{"formula": "Bi3Nb12WO36", "sg": "P1, #1", "xc": "r2SCAN", "ρ [g/cm³]": 6.19}
{"formula": "La3VO6", "sg": "Cmc21, #36", "xc": "r2SCAN+U+rVV10", "ρ [g/cm³]": 5.91, "energy above the convex hull of competing phases [meV per atom]": 85}